Relaxed structures from a DFT study of the etch step (*N)2SiF2 + HF(g) + NH3(g) → (*N)SiF3 + *NH + NH3(g) (HF breaking the Si-N back bond, with NH3 as the proton's relay; once the site has reacted with 1 HF) on amorphous Si3N4 with 4.3 NH2 and 4.3 NH per nm²

They can include metastable forms, forms that only their symmetry keeps from distorting, and reference structures, such as a clean host or a free molecule. Many lattices were held, and may come from another functional. Learned potentials proposed many of the starting structures, and made any amorphous part.

A slab (3 F, 31 H, 46 N and 31 Si atoms), relaxed in r2SCAN+rVV10 with the first 39 atoms held:
111
Lattice="10.7284 0 0 0.5929 10.8538 0 0 0 25" pbc="T T F"
H 2.188 4.547 6
H 5.754 2.33 6.18
H 10.494 4.261 6.169
H 3.997 7.335 6.398
H 6.981 8.052 6.418
H 3.483 2.948 6.589
H 6.258 10.457 6.727
H 5.228 4.859 6.786
Si 1.007 4.577 6.898
H 1.956 8.568 7.009
H 10.335 1.802 7.179
N 3.734 6.919 7.282
Si 5.192 1.868 7.478
N 3.711 2.662 7.536
N 8.811 6.255 7.483
H 2.967 10.382 7.474
N 5.474 0.144 7.553
H 8.732 0.884 7.606
H 11.187 8.916 7.608
N 0.959 6.191 7.706
Si 7.428 7.49 7.714
N 8.138 0.096 7.828
Si 4.791 5.75 7.882
Si 2.231 7.385 7.867
N 10.335 8.554 8.019
N 1.193 3.546 8.275
Si 10.277 6.88 8.401
N 3.258 10.443 8.433
Si 10.619 2.415 8.501
N 6.178 6.616 8.522
Si 6.697 0.455 8.707
N 6.376 2.136 8.839
Si 2.889 3.427 8.774
Si 9.291 9.658 8.783
Si 8.696 4.95 8.914
N 7.897 8.588 8.904
N 9.094 3.269 8.985
N 3.942 4.813 9.137
N 2.371 7.853 9.543
Si 2.252 0.787 9.634
N 0.537 1.158 9.584
Si 3.486 9.254 9.639
Si 7.463 3.053 9.839
N 9.801 5.976 9.785
N 7.276 4.762 9.879
N 3.058 2.265 10.001
N 4.994 8.636 9.985
Si 6.643 8.927 10.014
Si 6.42 6.209 10.214
N 7.114 10.533 10.345
N 9.666 10.458 10.28
Si 3.93 5.076 10.83
N 3.423 10.556 10.832
Si 10.492 0.292 10.886
Si 2.032 7.073 11.145
N 6.986 7.626 11.137
N 5.011 6.272 11.227
N 2.33 5.325 11.357
Si 10.093 5.777 11.436
N 7.686 2.564 11.482
Si 8.458 10.302 11.487
Si 3.693 2.436 11.588
N 4.693 3.768 11.562
Si 4.802 7.937 11.62
N 0.434 7.091 11.746
N 0.986 9.79 11.698
N 10.533 4.12 11.783
N 3.109 8.059 12.144
N 4.767 1.243 12.188
N 10.138 1.38 12.159
Si 4.444 10.662 12.239
Si 9.33 2.882 12.256
N 9.004 8.842 12.343
Si 1.433 4.193 12.443
Si 6.441 1.771 12.538
H 5.099 4.009 12.463
N 8.794 6.043 12.517
Si 10.692 8.597 12.452
N 2.316 2.674 12.644
Si 7.947 7.496 12.557
N 5.329 9.247 12.664
N 7.271 0.293 12.846
H 6.3 9.525 12.779
Si 2.184 9.423 12.887
H 10.246 0.957 13.073
H 8.574 5.292 13.168
N 3.162 10.753 13.448
H 7.672 0.078 13.748
Si 2.199 1.509 13.905
N 6.208 2.758 13.906
N 9.037 3.313 13.906
N 0.918 8.808 13.901
N 7.047 7.409 14.021
N 1.241 4.748 14.055
H 6.821 3.51 14.175
H 0.685 5.586 14.182
H 6.519 8.203 14.348
H 9.905 3.602 14.357
H 5.402 2.636 14.502
H 8.56 2.65 14.504
H 2.062 4.868 14.638
H 1.074 8.102 14.615
H 4.448 8.473 14.646
F 0.809 1.551 14.67
H 7.535 6.971 14.792
F 3.262 1.911 15.034
N 4.066 8.475 15.594
H 2.919 7.537 15.749
H 3.812 9.44 15.786
F 2.132 6.906 15.851
H 4.809 8.211 16.233

A slab (3 F, 31 H, 46 N and 31 Si atoms), relaxed in r2SCAN+rVV10 with the first 39 atoms held:
111
Lattice="10.7284 0 0 0.5929 10.8538 0 0 0 25" pbc="T T F"
H 2.188 4.547 6
H 5.754 2.33 6.18
H 10.494 4.261 6.169
H 3.997 7.335 6.398
H 6.981 8.052 6.418
H 3.483 2.948 6.589
H 6.258 10.457 6.727
H 5.228 4.859 6.786
Si 1.007 4.577 6.898
H 1.956 8.568 7.009
H 10.335 1.802 7.179
N 3.734 6.919 7.282
Si 5.192 1.868 7.478
N 3.711 2.662 7.536
N 8.811 6.255 7.483
H 2.967 10.382 7.474
N 5.474 0.144 7.553
H 8.732 0.884 7.606
H 11.187 8.916 7.608
N 0.959 6.191 7.706
Si 7.428 7.49 7.714
N 8.138 0.096 7.828
Si 4.791 5.75 7.882
Si 2.231 7.385 7.867
N 10.335 8.554 8.019
N 1.193 3.546 8.275
Si 10.277 6.88 8.401
N 3.258 10.443 8.433
Si 10.619 2.415 8.501
N 6.178 6.616 8.522
Si 6.697 0.455 8.707
N 6.376 2.136 8.839
Si 2.889 3.427 8.774
Si 9.291 9.658 8.783
Si 8.696 4.95 8.914
N 7.897 8.588 8.904
N 9.094 3.269 8.985
N 3.942 4.813 9.137
N 2.371 7.853 9.543
Si 2.25 0.794 9.63
N 0.534 1.156 9.582
Si 3.482 9.253 9.631
Si 7.46 3.055 9.833
N 9.8 5.981 9.79
N 7.275 4.765 9.879
N 3.056 2.272 10.008
N 4.993 8.64 9.99
Si 6.644 8.927 10.012
Si 6.417 6.211 10.216
N 9.67 10.449 10.278
N 7.117 10.532 10.344
Si 3.919 5.072 10.833
N 3.413 10.549 10.813
Si 10.484 0.297 10.89
N 6.983 7.631 11.143
N 5.007 6.272 11.233
Si 2.033 7.068 11.15
N 2.317 5.319 11.353
Si 10.098 5.78 11.445
N 7.67 2.568 11.474
Si 8.466 10.3 11.485
Si 3.63 2.442 11.634
N 4.665 3.766 11.599
Si 4.792 7.944 11.619
N 0.997 9.807 11.715
N 10.522 4.121 11.789
N 0.439 7.098 11.763
N 4.76 1.25 12.168
N 10.036 1.354 12.159
N 3.109 8.059 12.154
Si 4.425 10.683 12.202
Si 9.306 2.889 12.25
N 9.011 8.843 12.345
Si 1.434 4.133 12.444
Si 6.425 1.756 12.507
H 5.036 4.06 12.496
N 8.798 6.055 12.528
Si 10.701 8.611 12.454
Si 7.947 7.506 12.565
N 2.259 2.608 12.665
N 5.333 9.272 12.67
H 6.314 9.549 12.689
N 7.232 0.268 12.841
Si 2.206 9.45 12.903
H 10.541 1.15 13.013
H 8.574 5.3 13.172
N 3.187 10.779 13.422
H 7.778 0.172 13.688
N 9.015 3.345 13.903
N 0.928 8.831 13.911
N 6.236 2.609 13.996
N 1.275 4.785 14.043
H 0.957 5.746 14.097
N 7.077 7.493 14.053
H 6.122 7.811 14.112
Si 2.259 1.475 14.188
H 6.885 3.352 14.223
H 5.292 2.82 14.292
H 9.884 3.702 14.304
H 8.671 2.621 14.525
F 0.732 1.814 14.574
H 1.047 8.146 14.644
H 5.375 10.038 14.577
H 2.074 4.662 14.653
H 7.243 6.707 14.665
F 3.513 2.377 14.788
H 5.375 0.676 15.071
N 5.454 10.693 15.383
H 3.877 0.127 15.666
F 2.386 0.67 15.754
H 5.959 10.248 16.144

A slab (3 F, 31 H, 46 N and 31 Si atoms), relaxed in r2SCAN+rVV10 with the first 39 atoms held:
111
Lattice="10.7284 0 0 0.5929 10.8538 0 0 0 25" pbc="T T F"
H 2.188 4.547 6
H 5.754 2.33 6.18
H 10.494 4.261 6.169
H 3.997 7.335 6.398
H 6.981 8.052 6.418
H 3.483 2.948 6.589
H 6.258 10.457 6.727
H 5.228 4.859 6.786
Si 1.007 4.577 6.898
H 1.956 8.568 7.009
H 10.335 1.802 7.179
N 3.734 6.919 7.282
Si 5.192 1.868 7.478
N 3.711 2.662 7.536
N 8.811 6.255 7.483
H 2.967 10.382 7.474
N 5.474 0.144 7.553
H 8.732 0.884 7.606
H 11.187 8.916 7.608
N 0.959 6.191 7.706
Si 7.428 7.49 7.714
N 8.138 0.096 7.828
Si 4.791 5.75 7.882
Si 2.231 7.385 7.867
N 10.335 8.554 8.019
N 1.193 3.546 8.275
Si 10.277 6.88 8.401
N 3.258 10.443 8.433
Si 10.619 2.415 8.501
N 6.178 6.616 8.522
Si 6.697 0.455 8.707
N 6.376 2.136 8.839
Si 2.889 3.427 8.774
Si 9.291 9.658 8.783
Si 8.696 4.95 8.914
N 7.897 8.588 8.904
N 9.094 3.269 8.985
N 3.942 4.813 9.137
N 2.371 7.853 9.543
Si 2.25 0.795 9.63
N 0.533 1.153 9.581
Si 3.485 9.252 9.625
Si 7.461 3.054 9.83
N 9.801 5.98 9.791
N 7.275 4.762 9.876
N 3.054 2.273 10.01
N 4.993 8.623 9.961
Si 6.644 8.928 10.017
Si 6.428 6.21 10.214
N 9.672 10.438 10.285
N 7.118 10.533 10.346
Si 3.924 5.073 10.834
N 3.415 10.549 10.816
Si 10.482 0.302 10.891
Si 2.025 7.061 11.142
N 7.014 7.621 11.132
N 5.02 6.271 11.24
N 2.318 5.317 11.35
Si 10.096 5.781 11.446
N 7.674 2.571 11.468
Si 8.463 10.315 11.496
Si 3.631 2.442 11.639
N 4.666 3.766 11.593
Si 4.769 7.943 11.594
N 1.011 9.826 11.731
N 10.527 4.125 11.796
N 0.433 7.105 11.759
N 3.099 8.05 12.141
N 4.772 1.254 12.159
N 10.024 1.358 12.155
Si 9.303 2.897 12.248
Si 4.456 10.68 12.181
Si 1.442 4.124 12.449
N 9.031 8.866 12.375
Si 6.427 1.774 12.506
H 5.049 4.041 12.491
N 8.788 6.062 12.527
Si 10.718 8.621 12.46
Si 7.969 7.533 12.55
N 5.329 9.255 12.591
N 2.27 2.6 12.678
H 6.3 9.47 12.778
N 7.228 0.282 12.853
Si 2.228 9.442 12.901
H 10.555 1.176 12.998
H 8.601 5.332 13.21
N 3.248 10.745 13.46
H 7.815 0.229 13.677
N 9.011 3.363 13.897
N 0.953 8.822 13.915
N 6.244 2.671 13.957
N 1.292 4.797 14.042
H 1.012 5.77 14.079
H 6.224 7.142 14.102
N 7.092 7.669 14.072
Si 2.251 1.451 14.235
H 6.872 3.431 14.177
H 5.314 2.789 14.336
H 9.887 3.695 14.304
F 0.699 1.838 14.505
H 8.63 2.658 14.519
H 1.083 8.13 14.64
H 2.085 4.653 14.655
H 4.515 10.35 14.706
F 3.553 2.302 14.797
H 7.678 7.323 14.828
H 5.355 0.336 14.987
H 5.983 9.513 14.975
N 5.433 10.343 15.252
F 2.26 0.69 15.75
H 5.222 10.379 16.246

A slab (3 F, 31 H, 46 N and 31 Si atoms), relaxed in r2SCAN+rVV10 with the first 39 atoms held:
111
Lattice="10.7284 0 0 0.5929 10.8538 0 0 0 25" pbc="T T F"
H 2.188 4.547 6
H 5.754 2.33 6.18
H 10.494 4.261 6.169
H 3.997 7.335 6.398
H 6.981 8.052 6.418
H 3.483 2.948 6.589
H 6.258 10.457 6.727
H 5.228 4.859 6.786
Si 1.007 4.577 6.898
H 1.956 8.568 7.009
H 10.335 1.802 7.179
N 3.734 6.919 7.282
Si 5.192 1.868 7.478
N 3.711 2.662 7.536
N 8.811 6.255 7.483
H 2.967 10.382 7.474
N 5.474 0.144 7.553
H 8.732 0.884 7.606
H 11.187 8.916 7.608
N 0.959 6.191 7.706
Si 7.428 7.49 7.714
N 8.138 0.096 7.828
Si 4.791 5.75 7.882
Si 2.231 7.385 7.867
N 10.335 8.554 8.019
N 1.193 3.546 8.275
Si 10.277 6.88 8.401
N 3.258 10.443 8.433
Si 10.619 2.415 8.501
N 6.178 6.616 8.522
Si 6.697 0.455 8.707
N 6.376 2.136 8.839
Si 2.889 3.427 8.774
Si 9.291 9.658 8.783
Si 8.696 4.95 8.914
N 7.897 8.588 8.904
N 9.094 3.269 8.985
N 3.942 4.813 9.137
N 2.371 7.853 9.543
Si 2.247 0.792 9.637
N 0.531 1.147 9.578
Si 3.492 9.25 9.624
Si 7.463 3.054 9.826
N 9.809 5.971 9.787
N 7.271 4.755 9.861
N 3.057 2.265 10.003
N 4.996 8.63 9.985
Si 6.661 8.914 10.047
Si 6.444 6.205 10.208
N 9.659 10.421 10.301
N 7.113 10.533 10.349
Si 3.925 5.082 10.83
N 3.422 10.549 10.845
Si 10.464 0.309 10.884
Si 1.996 7.042 11.122
N 7.086 7.576 11.09
N 5.031 6.272 11.239
N 2.307 5.31 11.322
Si 10.084 5.778 11.443
N 7.679 2.592 11.467
Si 8.441 10.318 11.525
Si 3.65 2.438 11.621
N 4.65 3.779 11.593
Si 4.731 7.923 11.587
N 1.005 9.837 11.724
N 10.532 4.126 11.797
N 0.414 7.113 11.752
N 4.804 1.278 12.149
N 10.048 1.378 12.138
N 3.074 8.012 12.131
Si 4.574 10.669 12.136
Si 9.304 2.902 12.25
Si 1.442 4.123 12.427
N 9.013 8.874 12.424
Si 6.457 1.806 12.531
H 5.075 4.021 12.481
N 8.78 6.04 12.516
Si 7.962 7.516 12.55
Si 10.701 8.627 12.466
N 5.395 9.23 12.501
N 2.266 2.577 12.642
Si 2.231 9.408 12.837
N 7.284 0.347 12.862
H 10.466 1.12 13.022
H 8.65 5.346 13.249
H 5.813 9.114 13.421
N 3.314 10.726 13.474
H 7.714 0.152 13.753
N 6.23 2.77 13.922
N 9.008 3.36 13.896
N 0.979 8.828 13.898
N 1.347 4.789 14.022
N 7.061 7.61 14.04
H 1.035 5.751 14.076
Si 2.227 1.581 14.21
H 6.853 3.525 14.164
H 6.422 6.841 14.219
H 9.885 3.653 14.326
H 3.834 10.369 14.306
H 5.337 2.786 14.394
F 0.668 1.93 14.462
H 8.578 2.671 14.502
H 2.165 4.668 14.608
H 1.114 8.132 14.618
F 3.47 2.465 14.819
H 7.664 7.706 14.85
H 5.451 0.387 15.273
N 5.456 10.444 15.506
F 2.207 0.749 15.663
H 6.072 9.69 15.789
H 4.895 10.72 16.306

A slab (3 F, 31 H, 46 N and 31 Si atoms), relaxed in r2SCAN+rVV10 with the first 39 atoms held:
111
Lattice="10.7284 0 0 0.5929 10.8538 0 0 0 25" pbc="T T F"
H 2.188 4.547 6
H 5.754 2.33 6.18
H 10.494 4.261 6.169
H 3.997 7.335 6.398
H 6.981 8.052 6.418
H 3.483 2.948 6.589
H 6.258 10.457 6.727
H 5.228 4.859 6.786
Si 1.007 4.577 6.898
H 1.956 8.568 7.009
H 10.335 1.802 7.179
N 3.734 6.919 7.282
Si 5.192 1.868 7.478
N 3.711 2.662 7.536
N 8.811 6.255 7.483
H 2.967 10.382 7.474
N 5.474 0.144 7.553
H 8.732 0.884 7.606
H 11.187 8.916 7.608
N 0.959 6.191 7.706
Si 7.428 7.49 7.714
N 8.138 0.096 7.828
Si 4.791 5.75 7.882
Si 2.231 7.385 7.867
N 10.335 8.554 8.019
N 1.193 3.546 8.275
Si 10.277 6.88 8.401
N 3.258 10.443 8.433
Si 10.619 2.415 8.501
N 6.178 6.616 8.522
Si 6.697 0.455 8.707
N 6.376 2.136 8.839
Si 2.889 3.427 8.774
Si 9.291 9.658 8.783
Si 8.696 4.95 8.914
N 7.897 8.588 8.904
N 9.094 3.269 8.985
N 3.942 4.813 9.137
N 2.371 7.853 9.543
Si 2.249 0.794 9.636
N 0.533 1.146 9.572
Si 3.489 9.252 9.626
Si 7.464 3.05 9.828
N 9.808 5.971 9.787
N 7.273 4.753 9.866
N 3.059 2.266 10.005
N 4.995 8.636 9.989
Si 6.661 8.914 10.045
Si 6.441 6.203 10.207
N 9.662 10.426 10.301
N 7.115 10.532 10.346
Si 3.923 5.081 10.83
N 3.42 10.551 10.846
Si 10.474 0.31 10.883
Si 1.995 7.043 11.123
N 7.08 7.574 11.087
N 5.027 6.274 11.237
N 2.305 5.311 11.322
Si 10.083 5.777 11.443
N 7.683 2.574 11.464
Si 8.445 10.328 11.521
Si 3.653 2.439 11.624
N 4.652 3.78 11.59
Si 4.731 7.926 11.589
N 0.998 9.829 11.72
N 10.531 4.127 11.795
N 0.411 7.114 11.751
N 10.101 1.394 12.132
N 3.073 8.011 12.133
Si 4.569 10.67 12.139
N 4.805 1.276 12.158
Si 9.314 2.895 12.251
Si 1.441 4.125 12.429
N 8.998 8.874 12.424
Si 6.461 1.808 12.544
H 5.087 4.021 12.474
N 8.786 6.045 12.522
Si 7.951 7.512 12.547
Si 10.69 8.626 12.466
N 5.398 9.233 12.509
N 2.272 2.584 12.648
Si 2.223 9.406 12.834
N 7.359 0.393 12.866
H 10.335 1.035 13.048
H 8.625 5.335 13.233
H 5.772 9.118 13.449
N 3.303 10.726 13.469
H 8.013 10.781 13.758
N 6.203 2.778 13.924
N 8.996 3.346 13.896
N 0.97 8.83 13.898
N 1.343 4.798 14.021
N 7.034 7.573 14.032
H 1.039 5.763 14.068
H 6.333 6.842 14.127
Si 2.212 1.589 14.21
H 6.858 3.486 14.219
H 9.863 3.664 14.327
H 3.811 10.373 14.303
H 5.302 2.808 14.378
F 0.666 1.963 14.479
H 8.603 2.626 14.492
H 2.153 4.67 14.615
H 1.104 8.136 14.62
F 3.447 2.469 14.84
H 7.634 7.515 14.849
H 5.449 0.538 15.305
N 5.497 10.555 15.504
F 2.191 0.731 15.651
H 6.138 9.851 15.854
H 4.86 10.807 16.256

A slab (3 F, 31 H, 46 N and 31 Si atoms), relaxed in r2SCAN+rVV10 with the first 39 atoms held:
111
Lattice="10.7284 0 0 0.5929 10.8538 0 0 0 25" pbc="T T F"
H 2.188 4.547 6
H 5.754 2.33 6.18
H 10.494 4.261 6.169
H 3.997 7.335 6.398
H 6.981 8.052 6.418
H 3.483 2.948 6.589
H 6.258 10.457 6.727
H 5.228 4.859 6.786
Si 1.007 4.577 6.898
H 1.956 8.568 7.009
H 10.335 1.802 7.179
N 3.734 6.919 7.282
Si 5.192 1.868 7.478
N 3.711 2.662 7.536
N 8.811 6.255 7.483
H 2.967 10.382 7.474
N 5.474 0.144 7.553
H 8.732 0.884 7.606
H 11.187 8.916 7.608
N 0.959 6.191 7.706
Si 7.428 7.49 7.714
N 8.138 0.096 7.828
Si 4.791 5.75 7.882
Si 2.231 7.385 7.867
N 10.335 8.554 8.019
N 1.193 3.546 8.275
Si 10.277 6.88 8.401
N 3.258 10.443 8.433
Si 10.619 2.415 8.501
N 6.178 6.616 8.522
Si 6.697 0.455 8.707
N 6.376 2.136 8.839
Si 2.889 3.427 8.774
Si 9.291 9.658 8.783
Si 8.696 4.95 8.914
N 7.897 8.588 8.904
N 9.094 3.269 8.985
N 3.942 4.813 9.137
N 2.371 7.853 9.543
N 0.527 1.128 9.566
Si 3.493 9.262 9.635
Si 2.244 0.788 9.652
Si 7.474 3.043 9.831
N 9.8 5.963 9.773
N 7.279 4.746 9.879
N 4.995 8.63 9.991
N 3.003 2.292 10.062
Si 6.663 8.909 10.058
Si 6.45 6.201 10.203
N 9.671 10.43 10.315
N 7.121 10.532 10.346
Si 3.954 5.086 10.821
Si 10.511 0.267 10.902
N 3.412 10.552 10.856
Si 1.981 7.067 11.087
N 7.124 7.549 11.06
N 5.045 6.279 11.241
N 2.326 5.349 11.285
Si 10.051 5.787 11.423
N 7.72 2.534 11.464
N 4.733 3.774 11.524
Si 8.444 10.323 11.523
Si 3.696 2.467 11.641
Si 4.702 7.925 11.586
N 11.115 7.11 11.684
N 10.518 4.128 11.762
N 0.993 9.776 11.756
N 3.055 7.957 12.131
N 4.76 1.254 12.218
N 10.232 1.394 12.153
Si 9.36 2.848 12.241
Si 4.473 10.634 12.247
H 5.168 4.01 12.415
Si 1.411 4.318 12.371
N 8.972 8.866 12.431
Si 6.453 1.784 12.541
Si 10.663 8.59 12.462
N 5.45 9.213 12.48
N 8.819 6.063 12.574
Si 7.924 7.508 12.552
N 2.419 2.935 12.785
N 7.39 0.401 12.887
Si 2.199 9.313 12.906
H 10.5 1.032 13.06
H 8.543 5.293 13.174
H 5.617 9.078 13.476
N 3.258 10.508 13.491
H 7.892 10.694 13.723
N 6.208 2.877 13.84
N 9.07 3.238 13.913
N 1.134 5.015 13.936
N 0.912 8.701 13.915
H 10.993 5.526 14.03
H 6.166 6.921 14.021
N 7.003 7.499 14.043
H 6.972 3.447 14.175
H 9.929 3.535 14.371
H 1.88 5.538 14.375
H 3.634 10.372 14.429
H 8.678 2.478 14.459
H 5.518 2.672 14.547
Si 2.577 2.76 14.463
H 1.029 7.935 14.565
H 7.576 7.143 14.803
F 3.667 1.69 14.916
F 1.258 2.316 15.209
F 3.213 4.017 15.216
H 6.262 9.243 15.48
N 5.515 9.896 15.713
H 5.893 10.837 15.665
H 5.263 9.736 16.682

A slab (3 F, 31 H, 46 N and 31 Si atoms), relaxed in r2SCAN+rVV10 with the first 39 atoms held:
111
Lattice="10.7284 0 0 0.5929 10.8538 0 0 0 25" pbc="T T F"
H 2.188 4.547 6
H 5.754 2.33 6.18
H 10.494 4.261 6.169
H 3.997 7.335 6.398
H 6.981 8.052 6.418
H 3.483 2.948 6.589
H 6.258 10.457 6.727
H 5.228 4.859 6.786
Si 1.007 4.577 6.898
H 1.956 8.568 7.009
H 10.335 1.802 7.179
N 3.734 6.919 7.282
Si 5.192 1.868 7.478
N 3.711 2.662 7.536
N 8.811 6.255 7.483
H 2.967 10.382 7.474
N 5.474 0.144 7.553
H 8.732 0.884 7.606
H 11.187 8.916 7.608
N 0.959 6.191 7.706
Si 7.428 7.49 7.714
N 8.138 0.096 7.828
Si 4.791 5.75 7.882
Si 2.231 7.385 7.867
N 10.335 8.554 8.019
N 1.193 3.546 8.275
Si 10.277 6.88 8.401
N 3.258 10.443 8.433
Si 10.619 2.415 8.501
N 6.178 6.616 8.522
Si 6.697 0.455 8.707
N 6.376 2.136 8.839
Si 2.889 3.427 8.774
Si 9.291 9.658 8.783
Si 8.696 4.95 8.914
N 7.897 8.588 8.904
N 9.094 3.269 8.985
N 3.942 4.813 9.137
N 2.371 7.853 9.543
Si 2.252 0.785 9.634
N 0.537 1.15 9.579
Si 3.494 9.257 9.635
Si 7.467 3.05 9.83
N 9.811 5.967 9.787
N 7.274 4.755 9.876
N 3.057 2.262 9.998
N 4.999 8.644 10.025
Si 6.664 8.907 10.046
Si 6.434 6.21 10.215
N 9.662 10.451 10.298
N 7.113 10.527 10.351
Si 3.933 5.088 10.827
N 3.434 10.554 10.826
Si 10.5 0.283 10.886
Si 1.993 7.075 11.134
N 7.074 7.577 11.089
N 5.018 6.284 11.244
N 2.318 5.33 11.337
Si 10.07 5.779 11.447
N 7.705 2.553 11.465
N 4.688 3.777 11.548
Si 8.445 10.324 11.513
Si 3.705 2.436 11.577
Si 4.724 7.938 11.625
N 0.987 9.781 11.713
N 10.535 4.12 11.796
N 0.408 7.094 11.767
N 4.79 1.251 12.177
N 10.208 1.391 12.156
Si 9.347 2.861 12.241
N 3.058 8.024 12.154
Si 4.5 10.648 12.207
H 5.133 3.972 12.445
Si 1.454 4.187 12.407
N 8.976 8.863 12.393
Si 6.465 1.79 12.541
N 8.795 6.049 12.546
Si 10.669 8.611 12.473
N 2.326 2.675 12.637
Si 7.917 7.504 12.57
N 5.37 9.215 12.627
N 7.419 0.415 12.884
Si 2.198 9.422 12.902
H 10.124 0.899 13.04
H 8.519 5.285 13.153
N 3.207 10.744 13.425
H 5.132 9.051 13.617
H 7.854 10.688 13.698
N 6.15 2.858 13.847
Si 2.251 1.489 13.886
N 9.014 3.244 13.907
H 4.972 5.825 13.947
N 0.915 8.835 13.917
N 1.47 4.882 14.008
N 7.03 7.321 14.027
H 0.858 5.675 14.161
H 6.899 3.394 14.261
H 3.347 5.638 14.311
H 9.848 3.599 14.363
H 8.664 2.472 14.465
H 5.406 2.618 14.489
H 6.447 8.017 14.467
F 0.879 1.612 14.686
N 4.261 5.952 14.666
H 7.522 6.795 14.738
H 1.039 8.186 14.681
H 1.418 4.249 14.797
F 3.324 1.933 14.995
H 4.316 7.273 14.98
F 4.445 8.331 15.168
H 4.51 5.354 15.447

A slab (3 F, 31 H, 46 N and 31 Si atoms), relaxed in r2SCAN+rVV10 with the first 39 atoms held:
111
Lattice="10.7284 0 0 0.5929 10.8538 0 0 0 25" pbc="T T F"
H 2.188 4.547 6
H 5.754 2.33 6.18
H 10.494 4.261 6.169
H 3.997 7.335 6.398
H 6.981 8.052 6.418
H 3.483 2.948 6.589
H 6.258 10.457 6.727
H 5.228 4.859 6.786
Si 1.007 4.577 6.898
H 1.956 8.568 7.009
H 10.335 1.802 7.179
N 3.734 6.919 7.282
Si 5.192 1.868 7.478
N 3.711 2.662 7.536
N 8.811 6.255 7.483
H 2.967 10.382 7.474
N 5.474 0.144 7.553
H 8.732 0.884 7.606
H 11.187 8.916 7.608
N 0.959 6.191 7.706
Si 7.428 7.49 7.714
N 8.138 0.096 7.828
Si 4.791 5.75 7.882
Si 2.231 7.385 7.867
N 10.335 8.554 8.019
N 1.193 3.546 8.275
Si 10.277 6.88 8.401
N 3.258 10.443 8.433
Si 10.619 2.415 8.501
N 6.178 6.616 8.522
Si 6.697 0.455 8.707
N 6.376 2.136 8.839
Si 2.889 3.427 8.774
Si 9.291 9.658 8.783
Si 8.696 4.95 8.914
N 7.897 8.588 8.904
N 9.094 3.269 8.985
N 3.942 4.813 9.137
N 2.371 7.853 9.543
Si 2.253 0.788 9.634
N 0.538 1.151 9.576
Si 3.491 9.257 9.635
Si 7.467 3.05 9.831
N 9.804 5.973 9.786
N 7.272 4.753 9.869
N 3.059 2.265 10.002
N 5.001 8.65 10.026
Si 6.666 8.909 10.045
Si 6.437 6.207 10.211
N 9.663 10.449 10.296
N 7.115 10.528 10.352
Si 3.933 5.083 10.828
N 3.435 10.555 10.827
Si 10.498 0.287 10.885
Si 1.993 7.068 11.141
N 7.078 7.576 11.087
N 5.019 6.282 11.232
N 2.329 5.326 11.369
Si 10.068 5.777 11.443
N 7.699 2.562 11.469
Si 8.45 10.324 11.512
Si 3.705 2.438 11.586
N 4.692 3.777 11.556
Si 4.725 7.931 11.614
N 0.99 9.788 11.71
N 10.53 4.124 11.78
N 0.404 7.095 11.761
N 10.198 1.397 12.149
N 4.795 1.251 12.179
N 3.066 8.024 12.156
Si 4.5 10.654 12.204
Si 9.343 2.871 12.251
Si 1.429 4.171 12.438
N 8.983 8.866 12.399
Si 6.468 1.793 12.543
H 5.136 3.988 12.45
N 8.765 6.03 12.525
Si 10.681 8.611 12.481
N 2.328 2.662 12.646
Si 7.934 7.505 12.555
N 5.388 9.216 12.604
N 7.417 0.412 12.877
Si 2.193 9.426 12.9
H 10.155 0.919 13.042
H 8.604 5.307 13.22
N 3.228 10.728 13.437
H 3.804 5.845 13.611
H 5.25 9.061 13.601
H 7.944 10.729 13.73
Si 2.236 1.477 13.899
N 6.163 2.844 13.867
N 9.052 3.269 13.916
N 0.926 8.826 13.916
N 1.247 4.717 14.06
N 7.048 7.413 14.056
H 0.87 5.643 14.227
H 6.927 3.368 14.272
H 9.917 3.622 14.331
H 5.164 6.361 14.364
H 8.717 2.51 14.499
H 5.466 2.552 14.54
N 4.267 5.889 14.516
H 6.871 8.287 14.533
F 0.852 1.518 14.671
H 1.992 4.561 14.726
H 7.53 6.811 14.717
H 1.107 8.162 14.663
H 4.476 4.932 14.789
F 3.299 1.927 15.013
H 3.234 6.613 15.341
F 2.465 7.078 15.796
